fcc Cu Σ27 (1 $\bar{4}$ 1)/($\bar{1}$1 $\bar{4}$ 5) asymmetric grain boundary (θ = 35.4°) with interstitial C, site ranked 35 of 65 from the most stable by a learned potential, 1.23 solute atoms per nm² / PBEsol (remark: not checked against measurements) / segregation energy from its most stable site in bulk Cu (negative if bound) -0.47 eV
M-phase (P21/c) HfO$_{2}$ (111) film with 5 layers of metal ions and vacuum on both sides, with 4 × (O replaced by NH) on each face per 49 Å² cell / r²SCAN+rVV10 (remark: the same calculation in HSE06 missed its lab check; sensitive to the arrangement of H; the k-mesh can miss a band edge) / ionisation energy (from the bulk band edge, mean of both faces) 5.66 eV
amorphous In-Ga-O with In:Ga = 2:1, In atom (neighbours O at 2.07, 2.13, 2.19, 2.20 and 2.25 Å; H at 1.85 Å; nearest metal In at 3.13 Å; 1.85 Å from the defect) at interstitial H (charge -1; as H on metal; nearest metals In at 1.9 Å, Ga at 2.4 Å, In at 2.6 Å, Ga at 2.9 Å and In at 3.0 Å) / HSE06 on r²SCAN geometries (remark: such values missed their lab check, which had only other elements; a learned potential made the glass; usually not the lowest form at this charge) / quadrupole coupling C_Q of ¹¹⁵In -127 MHz / field-gradient asymmetry η 0.52
amorphous In-Ga-O with In:Ga = 1:1, Ga atom (bonded to 4 O; 3.84 Å from the defect) at an O vacancy (charge 0; the missing O was bonded to 1 In and 2 Ga; nearest metals Ga at 1.7 Å, Ga at 1.7 Å, In at 2.5 Å, In at 2.9 Å and Ga at 3.2 Å) / r2SCAN (remark: such values missed their lab check; a learned potential made the glass) / quadrupole coupling C_Q of ⁷¹Ga -8.6 MHz / field-gradient asymmetry η 0.61